First-principles data

* α-cristobalite SiO2(101) surface with 4.9 single silanol groups per nm², band of the symmetric Al-O stretch of OH bonded to Al (mixed with the Al-O stretch of O bonded to Al and Si; bend of OH bonded to Al; one mode per cell) at the reacting site before the step Al-O-H* + Hf(NMe2)4 → Al-O-Hf(NMe2)3* + HNMe2 (earlier: AlMe3 monomer binds at O-H and loses Me as CH4, then H2O replaces the grafted group's Me with OH, releasing CH4 (twice)), 1.6 nm² supercell: r2SCAN+rVV10 avg. bond length (stretching bonds) 1.726 Å, Cartesian force constant of the bonded pair projected onto the bond axis 20.2 eV/Å²